Relaxed structures from a DFT study of Mn at the Σ5 (001) twist grain boundary in bcc Mo

They can include metastable forms and reference structures, such as a clean host or a free molecule. Learned potentials proposed many of the starting structures, and made any amorphous part.

A slab (MnMo163, net moment 3 μB), relaxed in r2SCAN with the first 32 atoms held:
164
Lattice="9.9636 0 0 0 9.9636 0 0 0 38.3" pbc="T T F"
Mo 6.091 0.108 15.738
Mo 8.925 0.887 15.743
Mo 5.013 2.987 15.703
Mo 1.109 5.09 15.738
Mo 3.943 5.869 15.743
Mo 0.031 7.969 15.703
Mo 1.841 2.189 15.95
Mo 8.189 3.787 15.952
Mo 6.823 7.171 15.95
Mo 3.207 8.769 15.952
Mo 3.747 1.057 17.239
Mo 6.282 4.921 17.241
Mo 8.729 6.039 17.239
Mo 1.3 9.903 17.241
Mo 6.525 2.136 17.725
Mo 3.495 3.86 17.706
Mo 1.543 7.118 17.725
Mo 8.477 8.842 17.706
Mo 9.441 1.721 18.032
Mo 0.591 4.265 18.031
Mo 4.458 6.703 18.032
Mo 5.572 9.247 18.031
Mo 1.653 2.368 19.405
Mo 8.374 3.621 19.4
Mo 6.635 7.35 19.405
Mo 3.392 8.603 19.4
Mo 7.506 0.505 19.589
Mo 4.61 1.551 19.585
Mo 5.417 4.436 19.588
Mo 2.524 5.487 19.589
Mo 9.592 6.533 19.585
Mo 0.435 9.418 19.588
Mo 8.78 1.109 6.5
Mo 2.246 1.885 6.504
Mo 4.793 3.1 6.501
Mo 8.227 3.881 6.504
Mo 0.806 5.091 6.501
Mo 4.243 5.868 6.501
Mo 6.786 7.078 6.504
Mo 0.257 7.859 6.501
Mo 2.804 9.074 6.504
Mo 6.233 9.849 6.5
Mo 1.017 0.008 7.944
Mo 4.032 0.987 7.944
Mo 6.993 1.999 7.941
Mo 0.048 2.98 7.94
Mo 3.009 3.991 7.943
Mo 6.025 4.974 7.946
Mo 8.988 5.984 7.946
Mo 2.041 6.968 7.943
Mo 5.002 7.979 7.94
Mo 8.02 8.959 7.941
Mo 6.014 0.001 9.538
Mo 8.999 0.994 9.538
Mo 2.029 1.992 9.55
Mo 5.012 2.988 9.534
Mo 8.007 3.983 9.549
Mo 1.026 4.986 9.537
Mo 4.024 5.973 9.538
Mo 7.006 6.976 9.549
Mo 0.038 7.971 9.534
Mo 3.021 8.967 9.55
Mo 4.015 0.996 11.11
Mo 7.005 1.994 11.098
Mo 0.035 2.988 11.098
Mo 3.024 3.982 11.099
Mo 6.018 4.98 11.109
Mo 8.996 5.979 11.108
Mo 2.025 6.977 11.099
Mo 5.015 7.971 11.098
Mo 8.008 8.964 11.098
Mo 1.034 9.962 11.11
Mo 6.013 0.007 12.674
Mo 9 0.988 12.675
Mo 2.018 1.996 12.721
Mo 5.014 2.99 12.665
Mo 8.016 3.981 12.721
Mo 1.026 4.992 12.673
Mo 4.023 5.967 12.673
Mo 6.997 6.978 12.72
Mo 0.035 7.969 12.665
Mo 3.032 8.962 12.721
Mo 7.006 2.013 14.229
Mo 0.034 2.988 14.222
Mo 3.026 3.965 14.229
Mo 2.024 6.994 14.23
Mo 5.016 7.972 14.222
Mo 8.007 8.947 14.229
Mo 1.073 0.007 14.261
Mo 3.977 0.988 14.26
Mo 6.051 4.99 14.26
Mo 8.961 5.968 14.259
Mo 7.504 5.486 21.05
Mo 2.522 0.504 21.052
Mo 9.5 1.537 21.055
Mo 6.526 2.493 21.064
Mo 3.5 3.496 21.064
Mo 0.528 4.455 21.055
Mo 4.518 6.517 21.054
Mo 1.544 7.476 21.064
Mo 8.481 8.479 21.063
Mo 5.508 9.437 21.054
Mo 1.528 2.488 22.625
Mo 8.499 3.502 22.623
Mo 6.509 7.47 22.619
Mo 3.517 8.485 22.623
Mo 7.503 0.504 22.658
Mo 4.517 1.502 22.659
Mo 5.509 4.49 22.659
Mo 2.521 5.486 22.659
Mo 9.498 6.483 22.659
Mo 0.527 9.472 22.659
Mo 2.521 0.503 24.197
Mo 9.496 1.505 24.196
Mo 6.511 2.498 24.195
Mo 3.516 3.492 24.202
Mo 0.529 4.49 24.196
Mo 7.503 5.486 24.195
Mo 4.515 6.487 24.195
Mo 1.529 7.48 24.194
Mo 8.498 8.475 24.201
Mo 5.51 9.471 24.194
Mo 7.503 0.507 25.803
Mo 4.52 1.505 25.802
Mo 1.527 2.497 25.8
Mo 8.497 3.49 25.795
Mo 5.508 4.49 25.802
Mo 2.517 5.489 25.804
Mo 9.501 6.482 25.802
Mo 6.508 7.479 25.772
Mo 3.516 8.477 25.795
Mo 0.531 9.472 25.802
Mo 2.513 0.504 27.344
Mo 9.494 1.509 27.341
Mo 6.508 2.498 27.32
Mo 3.52 3.487 27.345
Mo 0.536 4.492 27.341
Mo 7.512 5.479 27.341
Mo 4.506 6.474 27.34
Mo 1.526 7.48 27.319
Mo 8.507 8.485 27.342
Mo 5.5 9.482 27.338
Mo 6.507 7.479 28.886
Mo 7.486 0.521 28.97
Mo 4.507 1.523 28.984
Mo 1.525 2.496 28.971
Mo 8.508 3.475 28.982
Mo 5.527 4.475 28.971
Mo 2.501 5.479 28.983
Mo 9.513 6.501 28.972
Mo 3.501 8.46 28.971
Mo 0.548 9.48 28.982
Mo 6.509 2.499 30.324
Mo 1.527 7.481 30.324
Mo 2.611 0.531 30.39
Mo 9.52 1.412 30.387
Mo 3.492 3.585 30.389
Mo 0.436 4.466 30.387
Mo 7.492 5.609 30.413
Mo 4.633 6.495 30.413
Mo 8.377 8.466 30.415
Mo 5.52 9.352 30.411
Mo 6.505 7.481 31.802
Mn 1.523 2.5 31.873

A slab (MnMo163, net moment 3.6 μB), relaxed in r2SCAN with the first 32 atoms held:
164
Lattice="9.9636 0 0 0 9.9636 0 0 0 38.3" pbc="T T F"
Mo 6.091 0.108 15.738
Mo 8.925 0.887 15.743
Mo 5.013 2.987 15.703
Mo 1.109 5.09 15.738
Mo 3.943 5.869 15.743
Mo 0.031 7.969 15.703
Mo 1.841 2.189 15.95
Mo 8.189 3.787 15.952
Mo 6.823 7.171 15.95
Mo 3.207 8.769 15.952
Mo 3.747 1.057 17.239
Mo 6.282 4.921 17.241
Mo 8.729 6.039 17.239
Mo 1.3 9.903 17.241
Mo 6.525 2.136 17.725
Mo 3.495 3.86 17.706
Mo 1.543 7.118 17.725
Mo 8.477 8.842 17.706
Mo 9.441 1.721 18.032
Mo 0.591 4.265 18.031
Mo 4.458 6.703 18.032
Mo 5.572 9.247 18.031
Mo 1.653 2.368 19.405
Mo 8.374 3.621 19.4
Mo 6.635 7.35 19.405
Mo 3.392 8.603 19.4
Mo 7.506 0.505 19.589
Mo 4.61 1.551 19.585
Mo 5.417 4.436 19.588
Mo 2.524 5.487 19.589
Mo 9.592 6.533 19.585
Mo 0.435 9.418 19.588
Mn 4.105 0.961 5.019
Mo 8.777 1.124 6.498
Mo 2.106 1.961 6.513
Mo 4.944 3.08 6.504
Mo 8.212 3.863 6.505
Mo 0.78 5.061 6.498
Mo 4.246 5.882 6.503
Mo 6.795 7.105 6.503
Mo 0.233 7.848 6.504
Mo 2.924 8.983 6.508
Mo 6.194 9.874 6.484
Mo 1.039 0.004 7.909
Mo 4.013 0.997 7.944
Mo 3.029 3.978 7.913
Mo 8.985 5.986 7.942
Mo 2.034 6.962 7.936
Mo 4.994 7.983 7.95
Mo 8.023 8.96 7.934
Mo 6.989 2.002 7.956
Mo 0.05 2.979 7.953
Mo 6.028 4.986 7.954
Mo 6.008 0.005 9.534
Mo 9.007 0.985 9.534
Mo 5.012 2.989 9.544
Mo 1.036 4.986 9.53
Mo 4.022 5.967 9.54
Mo 0.038 7.974 9.528
Mo 2.028 1.992 9.56
Mo 8.011 3.985 9.555
Mo 7.008 6.982 9.551
Mo 3.02 8.967 9.558
Mo 1.034 0 11.099
Mo 4.012 0.997 11.109
Mo 7.007 1.995 11.101
Mo 0.035 2.989 11.098
Mo 3.025 3.98 11.092
Mo 6.018 4.982 11.11
Mo 8.996 5.983 11.105
Mo 2.025 6.976 11.095
Mo 5.015 7.969 11.097
Mo 8.008 8.966 11.097
Mo 6.013 0.008 12.673
Mo 9.001 0.989 12.674
Mo 2.018 1.997 12.724
Mo 5.014 2.992 12.668
Mo 8.017 3.982 12.723
Mo 1.026 4.992 12.67
Mo 4.023 5.968 12.674
Mo 6.997 6.98 12.721
Mo 0.034 7.97 12.662
Mo 3.031 8.962 12.723
Mo 7.007 2.013 14.23
Mo 0.034 2.988 14.224
Mo 3.025 3.965 14.228
Mo 2.024 6.994 14.229
Mo 5.016 7.972 14.222
Mo 8.007 8.947 14.229
Mo 1.071 0.007 14.257
Mo 3.977 0.988 14.26
Mo 6.052 4.992 14.26
Mo 8.962 5.97 14.257
Mo 7.505 5.486 21.05
Mo 2.522 0.504 21.053
Mo 9.501 1.537 21.055
Mo 6.527 2.493 21.064
Mo 3.5 3.495 21.064
Mo 0.529 4.454 21.054
Mo 4.518 6.517 21.054
Mo 1.544 7.476 21.064
Mo 8.481 8.479 21.063
Mo 5.508 9.436 21.053
Mo 1.528 2.487 22.625
Mo 8.5 3.501 22.623
Mo 6.51 7.469 22.619
Mo 3.518 8.484 22.625
Mo 7.504 0.503 22.66
Mo 4.518 1.503 22.659
Mo 5.509 4.49 22.66
Mo 2.52 5.486 22.658
Mo 9.498 6.482 22.661
Mo 0.528 9.471 22.658
Mo 2.521 0.502 24.196
Mo 9.497 1.504 24.195
Mo 6.511 2.498 24.193
Mo 3.517 3.491 24.201
Mo 0.53 4.489 24.193
Mo 7.504 5.485 24.196
Mo 4.516 6.486 24.196
Mo 1.53 7.479 24.193
Mo 8.498 8.473 24.202
Mo 5.511 9.47 24.195
Mo 7.504 0.505 25.806
Mo 4.524 1.504 25.8
Mo 1.527 2.495 25.798
Mo 8.496 3.488 25.793
Mo 5.509 4.489 25.804
Mo 2.517 5.49 25.802
Mo 9.502 6.482 25.805
Mo 6.509 7.478 25.771
Mo 3.516 8.475 25.798
Mo 0.532 9.468 25.801
Mo 2.517 0.504 27.343
Mo 9.497 1.504 27.338
Mo 6.511 2.497 27.318
Mo 3.52 3.489 27.34
Mo 0.534 4.491 27.336
Mo 7.514 5.482 27.344
Mo 4.51 6.47 27.342
Mo 1.527 7.479 27.317
Mo 8.504 8.485 27.344
Mo 5.5 9.476 27.341
Mo 6.506 7.477 28.888
Mo 7.497 0.531 28.981
Mo 4.521 1.522 28.974
Mo 1.524 2.496 28.983
Mo 8.501 3.475 28.975
Mo 5.521 4.463 28.982
Mo 2.503 5.486 28.977
Mo 9.524 6.49 28.982
Mo 3.491 8.468 28.982
Mo 0.548 9.469 28.977
Mo 6.518 2.503 30.334
Mo 1.527 7.476 30.334
Mo 2.673 0.62 30.368
Mo 9.597 1.357 30.364
Mo 3.406 3.614 30.362
Mo 0.392 4.4 30.36
Mo 7.507 5.619 30.418
Mo 4.644 6.479 30.415
Mo 8.363 8.482 30.419
Mo 5.497 9.339 30.418
Mo 6.502 7.479 31.805

A slab (MnMo163, net moment 4.1 μB), relaxed in r2SCAN with the first 32 atoms held:
164
Lattice="9.9636 0 0 0 9.9636 0 0 0 38.3" pbc="T T F"
Mo 6.091 0.108 15.738
Mo 8.925 0.887 15.743
Mo 5.013 2.987 15.703
Mo 1.109 5.09 15.738
Mo 3.943 5.869 15.743
Mo 0.031 7.969 15.703
Mo 1.841 2.189 15.95
Mo 8.189 3.787 15.952
Mo 6.823 7.171 15.95
Mo 3.207 8.769 15.952
Mo 3.747 1.057 17.239
Mo 6.282 4.921 17.241
Mo 8.729 6.039 17.239
Mo 1.3 9.903 17.241
Mo 6.525 2.136 17.725
Mo 3.495 3.86 17.706
Mo 1.543 7.118 17.725
Mo 8.477 8.842 17.706
Mo 9.441 1.721 18.032
Mo 0.591 4.265 18.031
Mo 4.458 6.703 18.032
Mo 5.572 9.247 18.031
Mo 1.653 2.368 19.405
Mo 8.374 3.621 19.4
Mo 6.635 7.35 19.405
Mo 3.392 8.603 19.4
Mo 7.506 0.505 19.589
Mo 4.61 1.551 19.585
Mo 5.417 4.436 19.588
Mo 2.524 5.487 19.589
Mo 9.592 6.533 19.585
Mo 0.435 9.418 19.588
Mo 8.779 1.11 6.5
Mo 2.244 1.885 6.504
Mo 4.792 3.1 6.502
Mo 8.226 3.881 6.504
Mo 0.805 5.091 6.501
Mo 4.242 5.869 6.501
Mo 6.786 7.078 6.504
Mo 0.255 7.859 6.502
Mo 2.802 9.074 6.504
Mo 6.232 9.85 6.5
Mo 1.016 0.008 7.944
Mo 4.031 0.988 7.944
Mo 6.992 2 7.941
Mo 0.047 2.98 7.94
Mo 3.008 3.991 7.943
Mo 6.024 4.975 7.946
Mo 8.987 5.985 7.946
Mo 2.04 6.968 7.943
Mo 5 7.979 7.94
Mo 8.019 8.96 7.941
Mo 6.013 0.002 9.538
Mo 8.998 0.994 9.538
Mo 2.028 1.992 9.55
Mo 5.011 2.988 9.534
Mo 8.006 3.983 9.549
Mo 1.025 4.986 9.538
Mo 4.023 5.973 9.538
Mo 7.005 6.976 9.549
Mo 0.037 7.971 9.534
Mo 3.02 8.968 9.55
Mo 4.014 0.997 11.11
Mo 7.005 1.995 11.098
Mo 0.034 2.989 11.098
Mo 3.023 3.982 11.099
Mo 6.017 4.98 11.109
Mo 8.995 5.979 11.109
Mo 2.025 6.977 11.099
Mo 5.014 7.971 11.098
Mo 8.007 8.965 11.098
Mo 1.033 9.963 11.11
Mo 6.012 0.007 12.674
Mo 8.999 0.989 12.675
Mo 2.017 1.996 12.721
Mo 5.013 2.99 12.665
Mo 8.016 3.981 12.721
Mo 1.025 4.992 12.673
Mo 4.022 5.967 12.673
Mo 6.996 6.978 12.721
Mo 0.034 7.969 12.665
Mo 3.031 8.963 12.721
Mo 7.006 2.013 14.229
Mo 0.033 2.987 14.222
Mo 3.026 3.966 14.23
Mo 2.024 6.994 14.23
Mo 5.016 7.972 14.222
Mo 8.007 8.947 14.229
Mo 1.072 0.007 14.261
Mo 3.976 0.988 14.26
Mo 6.051 4.991 14.26
Mo 8.961 5.968 14.259
Mo 2.522 0.506 21.057
Mo 9.5 1.537 21.055
Mo 6.526 2.495 21.069
Mo 3.5 3.496 21.064
Mo 0.528 4.456 21.056
Mo 7.504 5.486 21.051
Mo 4.517 6.519 21.058
Mo 1.544 7.477 21.066
Mo 8.481 8.479 21.067
Mo 5.509 9.438 21.054
Mo 1.528 2.489 22.622
Mo 8.5 3.506 22.62
Mo 6.511 7.47 22.618
Mo 3.519 8.486 22.62
Mo 7.503 0.507 22.659
Mo 4.518 1.503 22.657
Mo 5.51 4.491 22.658
Mo 2.521 5.488 22.658
Mo 9.499 6.484 22.658
Mo 0.528 9.473 22.657
Mo 2.522 0.508 24.206
Mo 9.496 1.506 24.196
Mo 6.513 2.5 24.201
Mo 3.519 3.493 24.201
Mo 0.531 4.49 24.209
Mo 7.503 5.486 24.194
Mo 4.513 6.49 24.201
Mo 1.529 7.483 24.197
Mo 8.5 8.472 24.204
Mo 5.513 9.472 24.194
Mo 7.506 0.517 25.806
Mo 4.516 1.502 25.801
Mo 1.525 2.5 25.786
Mo 8.5 3.497 25.788
Mo 5.509 4.488 25.804
Mo 2.517 5.484 25.8
Mo 9.508 6.489 25.8
Mo 6.517 7.483 25.777
Mo 3.515 8.467 25.788
Mo 0.527 9.477 25.801
Mo 9.486 1.51 27.342
Mo 6.516 2.501 27.322
Mo 3.53 3.493 27.34
Mo 7.502 5.474 27.34
Mo 4.499 6.484 27.344
Mo 1.534 7.482 27.32
Mo 8.511 8.479 27.337
Mo 5.512 9.487 27.336
Mo 2.516 0.505 27.354
Mo 0.532 4.501 27.379
Mo 1.516 2.519 28.908
Mo 6.519 7.476 28.892
Mo 7.49 0.506 28.984
Mo 4.528 1.523 28.977
Mo 8.468 3.468 28.965
Mo 5.527 4.482 28.989
Mo 2.511 5.506 28.961
Mo 9.501 6.51 28.973
Mo 3.526 8.455 28.977
Mo 0.547 9.464 28.98
Mo 6.519 2.502 30.315
Mo 1.529 7.449 30.314
Mo 9.677 1.519 30.417
Mo 3.353 3.446 30.414
Mo 7.516 5.582 30.41
Mo 4.651 6.48 30.406
Mo 8.385 8.481 30.418
Mo 5.512 9.343 30.417
Mo 2.554 0.561 30.461
Mn 0.496 4.462 30.619
Mo 1.647 2.275 31.823
Mo 6.514 7.46 31.793

A slab (MnMo163, net moment 1.7 μB), relaxed in r2SCAN with the first 32 atoms held:
164
Lattice="9.9636 0 0 0 9.9636 0 0 0 38.3" pbc="T T F"
Mo 6.091 0.108 15.738
Mo 8.925 0.887 15.743
Mo 5.013 2.987 15.703
Mo 1.109 5.09 15.738
Mo 3.943 5.869 15.743
Mo 0.031 7.969 15.703
Mo 1.841 2.189 15.95
Mo 8.189 3.787 15.952
Mo 6.823 7.171 15.95
Mo 3.207 8.769 15.952
Mo 3.747 1.057 17.239
Mo 6.282 4.921 17.241
Mo 8.729 6.039 17.239
Mo 1.3 9.903 17.241
Mo 6.525 2.136 17.725
Mo 3.495 3.86 17.706
Mo 1.543 7.118 17.725
Mo 8.477 8.842 17.706
Mo 9.441 1.721 18.032
Mo 0.591 4.265 18.031
Mo 4.458 6.703 18.032
Mo 5.572 9.247 18.031
Mo 1.653 2.368 19.405
Mo 8.374 3.621 19.4
Mo 6.635 7.35 19.405
Mo 3.392 8.603 19.4
Mo 7.506 0.505 19.589
Mo 4.61 1.551 19.585
Mo 5.417 4.436 19.588
Mo 2.524 5.487 19.589
Mo 9.592 6.533 19.585
Mo 0.435 9.418 19.588
Mo 5.811 0.054 6.525
Mo 2.217 1.941 6.533
Mo 4.784 2.474 6.522
Mo 3.245 9.479 6.514
Mo 9.01 0.994 6.574
Mo 7.935 4.029 6.56
Mo 1 4.88 6.554
Mo 4.032 5.974 6.572
Mo 7.008 7.1 6.557
Mo 0.112 7.922 6.558
Mo 7.017 1.999 7.931
Mo 0.005 2.997 7.912
Mo 3.03 4.008 7.94
Mo 6.005 4.991 7.9
Mo 9 5.977 7.902
Mo 2.032 6.971 7.896
Mo 5.005 7.953 7.938
Mo 8.031 8.961 7.916
Mo 1.02 9.963 7.937
Mn 4.011 0.985 8.256
Mo 5.029 3.006 9.526
Mo 1.032 4.991 9.547
Mo 3.007 8.948 9.548
Mo 6.025 9.961 9.547
Mo 9.002 0.995 9.554
Mo 2.011 2.005 9.558
Mo 8.009 3.99 9.566
Mo 4.021 5.975 9.564
Mo 7.006 6.973 9.558
Mo 0.029 7.967 9.552
Mo 4.013 0.998 11.128
Mo 7.001 2.004 11.092
Mo 0.021 2.985 11.097
Mo 3.023 3.982 11.094
Mo 6.012 4.99 11.1
Mo 8.996 5.98 11.101
Mo 2.03 6.97 11.089
Mo 5.016 7.974 11.094
Mo 8.018 8.97 11.095
Mo 1.039 9.957 11.105
Mo 6.009 0.012 12.674
Mo 9.003 0.988 12.674
Mo 2.016 1.996 12.722
Mo 5.015 2.992 12.659
Mo 8.016 3.982 12.723
Mo 1.029 4.994 12.672
Mo 4.021 5.969 12.677
Mo 6.997 6.978 12.718
Mo 0.029 7.971 12.666
Mo 3.032 8.961 12.716
Mo 7.004 2.013 14.227
Mo 0.033 2.99 14.223
Mo 3.025 3.965 14.227
Mo 2.025 6.993 14.228
Mo 5.016 7.973 14.22
Mo 8.008 8.947 14.229
Mo 1.072 0.007 14.258
Mo 3.977 0.987 14.262
Mo 6.052 4.992 14.259
Mo 8.961 5.97 14.26
Mo 2.523 0.504 21.051
Mo 9.501 1.537 21.055
Mo 6.527 2.494 21.066
Mo 3.499 3.496 21.064
Mo 0.528 4.455 21.055
Mo 7.504 5.486 21.051
Mo 4.519 6.519 21.054
Mo 1.545 7.476 21.066
Mo 8.481 8.478 21.064
Mo 5.51 9.437 21.055
Mo 1.528 2.488 22.621
Mo 8.499 3.503 22.622
Mo 6.51 7.47 22.621
Mo 3.518 8.485 22.623
Mo 7.503 0.505 22.658
Mo 4.518 1.502 22.659
Mo 5.509 4.49 22.658
Mo 2.522 5.487 22.658
Mo 9.499 6.484 22.659
Mo 0.527 9.472 22.658
Mo 2.521 0.503 24.197
Mo 9.497 1.506 24.197
Mo 6.511 2.498 24.196
Mo 3.518 3.491 24.203
Mo 0.531 4.49 24.197
Mo 7.503 5.485 24.197
Mo 4.515 6.488 24.197
Mo 1.53 7.48 24.196
Mo 8.5 8.473 24.203
Mo 5.513 9.472 24.196
Mo 7.502 0.508 25.805
Mo 4.522 1.503 25.803
Mo 1.528 2.497 25.782
Mo 8.497 3.492 25.796
Mo 5.512 4.489 25.803
Mo 2.52 5.49 25.805
Mo 9.504 6.485 25.803
Mo 6.51 7.479 25.783
Mo 3.515 8.474 25.796
Mo 0.53 9.471 25.803
Mo 2.522 0.495 27.345
Mo 9.487 1.502 27.342
Mo 6.509 2.498 27.318
Mo 3.529 3.493 27.345
Mo 0.53 4.501 27.342
Mo 7.503 5.477 27.345
Mo 4.505 6.484 27.343
Mo 1.527 7.48 27.318
Mo 8.511 8.475 27.345
Mo 5.512 9.483 27.342
Mo 1.526 2.497 28.9
Mo 6.508 7.479 28.9
Mo 7.484 0.514 28.982
Mo 4.525 1.522 28.985
Mo 8.492 3.475 28.983
Mo 5.532 4.482 28.983
Mo 2.502 5.496 28.982
Mo 9.507 6.504 28.985
Mo 3.511 8.457 28.983
Mo 0.55 9.463 28.983
Mo 6.51 2.499 30.325
Mo 1.528 7.481 30.325
Mo 2.536 0.635 30.423
Mo 9.625 1.488 30.422
Mo 3.388 3.509 30.424
Mo 0.516 4.362 30.42
Mo 7.518 5.617 30.423
Mo 4.644 6.47 30.422
Mo 8.37 8.491 30.424
Mo 5.497 9.344 30.42
Mo 1.525 2.5 31.806
Mo 6.507 7.481 31.806

A slab (MnMo163, net moment 1.7 μB), relaxed in r2SCAN with the first 32 atoms held:
164
Lattice="9.9636 0 0 0 9.9636 0 0 0 38.3" pbc="T T F"
Mo 6.091 0.108 15.738
Mo 8.925 0.887 15.743
Mo 5.013 2.987 15.703
Mo 1.109 5.09 15.738
Mo 3.943 5.869 15.743
Mo 0.031 7.969 15.703
Mo 1.841 2.189 15.95
Mo 8.189 3.787 15.952
Mo 6.823 7.171 15.95
Mo 3.207 8.769 15.952
Mo 3.747 1.057 17.239
Mo 6.282 4.921 17.241
Mo 8.729 6.039 17.239
Mo 1.3 9.903 17.241
Mo 6.525 2.136 17.725
Mo 3.495 3.86 17.706
Mo 1.543 7.118 17.725
Mo 8.477 8.842 17.706
Mo 9.441 1.721 18.032
Mo 0.591 4.265 18.031
Mo 4.458 6.703 18.032
Mo 5.572 9.247 18.031
Mo 1.653 2.368 19.405
Mo 8.374 3.621 19.4
Mo 6.635 7.35 19.405
Mo 3.392 8.603 19.4
Mo 7.506 0.505 19.589
Mo 4.61 1.551 19.585
Mo 5.417 4.436 19.588
Mo 2.524 5.487 19.589
Mo 9.592 6.533 19.585
Mo 0.435 9.418 19.588
Mo 2.267 2.516 6.528
Mo 4.825 3.08 6.527
Mo 1.214 4.97 6.529
Mo 3.815 5.473 6.51
Mo 0.01 7.769 6.54
Mo 6.008 0.032 6.56
Mo 9.107 0.986 6.557
Mo 7.958 3.95 6.577
Mo 6.969 7.058 6.558
Mo 2.994 9.01 6.574
Mo 1.034 0.008 7.907
Mo 4.005 0.975 7.939
Mo 7.032 1.976 7.911
Mo 0.026 2.985 7.93
Mo 6.021 4.987 7.941
Mo 8.971 5.968 7.927
Mo 2.034 6.991 7.945
Mo 5.005 7.981 7.892
Mo 8.012 8.973 7.898
Mn 3.019 4.003 8.249
Mo 2.013 1.982 9.544
Mo 5.029 2.982 9.541
Mo 4.036 5.998 9.538
Mo 0.035 7.975 9.537
Mo 6.006 9.962 9.549
Mo 8.996 0.988 9.558
Mo 8.002 3.977 9.567
Mo 1.013 4.994 9.552
Mo 7.011 6.981 9.564
Mo 3.021 8.969 9.574
Mo 4.015 1 11.107
Mo 7.016 1.999 11.095
Mo 0.036 2.983 11.094
Mo 3.025 3.985 11.115
Mo 6.011 4.99 11.107
Mo 8.983 5.973 11.11
Mo 2.024 6.978 11.095
Mo 5.01 7.98 11.089
Mo 8.008 8.966 11.088
Mo 1.039 9.957 11.102
Mo 6.009 0.009 12.673
Mo 9 0.988 12.677
Mo 2.016 1.997 12.717
Mo 5.014 2.99 12.665
Mo 8.013 3.98 12.72
Mo 1.027 4.992 12.676
Mo 4.02 5.969 12.672
Mo 6.998 6.979 12.72
Mo 0.033 7.973 12.661
Mo 3.032 8.964 12.723
Mo 7.008 2.012 14.229
Mo 0.035 2.989 14.221
Mo 3.025 3.966 14.231
Mo 2.024 6.993 14.228
Mo 5.016 7.973 14.221
Mo 8.007 8.947 14.23
Mo 1.072 0.006 14.26
Mo 3.98 0.989 14.256
Mo 6.05 4.989 14.259
Mo 8.957 5.97 14.26
Mo 2.522 0.504 21.051
Mo 9.501 1.537 21.054
Mo 6.526 2.494 21.066
Mo 3.5 3.496 21.064
Mo 0.528 4.455 21.054
Mo 7.504 5.486 21.051
Mo 4.519 6.519 21.054
Mo 1.545 7.475 21.066
Mo 8.481 8.478 21.064
Mo 5.51 9.437 21.055
Mo 1.528 2.488 22.621
Mo 8.499 3.503 22.622
Mo 6.51 7.47 22.621
Mo 3.518 8.485 22.622
Mo 7.503 0.505 22.658
Mo 4.517 1.502 22.659
Mo 5.509 4.49 22.658
Mo 2.522 5.486 22.658
Mo 9.499 6.484 22.658
Mo 0.527 9.472 22.658
Mo 2.521 0.503 24.197
Mo 9.497 1.506 24.197
Mo 6.511 2.498 24.196
Mo 3.518 3.491 24.203
Mo 0.531 4.49 24.196
Mo 7.503 5.485 24.197
Mo 4.515 6.488 24.197
Mo 1.53 7.48 24.196
Mo 8.5 8.473 24.203
Mo 5.513 9.472 24.196
Mo 7.502 0.508 25.804
Mo 4.522 1.503 25.803
Mo 1.528 2.497 25.782
Mo 8.497 3.492 25.796
Mo 5.511 4.489 25.802
Mo 2.52 5.49 25.804
Mo 9.504 6.484 25.803
Mo 6.51 7.479 25.782
Mo 3.515 8.474 25.796
Mo 0.53 9.47 25.802
Mo 2.522 0.495 27.344
Mo 9.487 1.502 27.342
Mo 6.509 2.498 27.317
Mo 3.529 3.493 27.345
Mo 0.53 4.501 27.341
Mo 7.503 5.477 27.344
Mo 4.505 6.484 27.342
Mo 1.527 7.479 27.317
Mo 8.511 8.475 27.345
Mo 5.512 9.483 27.341
Mo 1.526 2.497 28.899
Mo 6.508 7.478 28.899
Mo 7.484 0.514 28.982
Mo 4.525 1.522 28.984
Mo 8.492 3.475 28.983
Mo 5.531 4.481 28.982
Mo 2.502 5.496 28.982
Mo 9.507 6.504 28.984
Mo 3.511 8.457 28.983
Mo 0.55 9.463 28.982
Mo 6.509 2.499 30.324
Mo 1.528 7.481 30.324
Mo 2.536 0.635 30.422
Mo 9.625 1.487 30.421
Mo 3.388 3.508 30.424
Mo 0.515 4.361 30.42
Mo 7.518 5.617 30.422
Mo 4.643 6.469 30.421
Mo 8.369 8.49 30.424
Mo 5.497 9.343 30.42
Mo 1.525 2.499 31.806
Mo 6.507 7.481 31.806
